First-principles data

compound & symmetry & functional & theoretical bandgap minus the depth of the self-trapped hole (STH) level [eV] \\
\hline
orthorhombic NH₄PbI₃ & Pnma & derived from HSE06, and from the study of self-trapping (r2SCAN+rVV10, with the carrier's self-interaction removed) & 2.19 \\
triclinic Ca₂As₂O₇ & P1̄ & derived from HSE06, and from the study of self-trapping (r2SCAN, with the carrier's self-interaction removed) & 3.12 \\
tetragonal BiOBr & P4/nmm & derived from HSE06, and from the study of self-trapping (r2SCAN+rVV10, with the carrier's self-interaction removed) & 1.83 \\
orthorhombic InOBr & Pmmn & derived from HSE06, and from the study of self-trapping (r2SCAN+rVV10, with the carrier's self-interaction removed) & 1.90 \\
tetragonal LiCa₂CuN₂ & P4₂/mnm & derived from HSE06, and from the study of self-trapping (r2SCAN, with the carrier's self-interaction removed) & 1.66 \\
orthorhombic NH₄PbBr₃ & Pnma & derived from HSE06, and from the study of self-trapping (r2SCAN+rVV10, with the carrier's self-interaction removed) & 2.49 \\
orthorhombic NH₄SnI₃ & Pnma & derived from HSE06, and from the study of self-trapping (r2SCAN+rVV10, with the carrier's self-interaction removed) & 1.82 \\
beta-SrNH & - & derived from HSE06, and from the study of self-trapping (r2SCAN, with the carrier's self-interaction removed) & 2.26 \\